At the r²SCAN level, a chemically disordered alloy of Ti0.25Cr0.75Rh3 [Pm-3m] shows an enthalpy of formation of -0.27 eV atom⁻¹.
At the r2SCAN+U level, a chemically disordered alloy of Ni0.125Mg0.875MoO4 [P2/c] shows an enthalpy of formation of -2.32 eV atom⁻¹.
At the r²SCAN level, CaNi2O3(O2) [Pmmn] shows an enthalpy of formation of -1.39 eV atom⁻¹.
At the r²SCAN level, φ-AgIn2 shows an enthalpy of formation of -0.05 eV atom⁻¹.
According to r²SCAN, a chemically disordered alloy of Ni0.75Co2.25B [Pnma] has an enthalpy of formation of -0.12 eV atom⁻¹.
According to r²SCAN, a chemically disordered alloy of Sn0.25Pt0.75O2 [P4_2/mnm] (remark: The cell didn't keep the structure that is given, since the atoms of one kind of site moved 0.23 Å together, so its values are those of a distorted form) has an enthalpy of formation of -0.92 eV atom⁻¹.
At the r2SCAN+rVV10 level, a random alloy of SnSe1.481Te0.519 [P-3m1] shows an enthalpy of formation of -0.35 eV atom⁻¹.
At the r²SCAN level, Ba2Cu3P4 [Ibam] shows an enthalpy of formation of -0.73 eV atom⁻¹.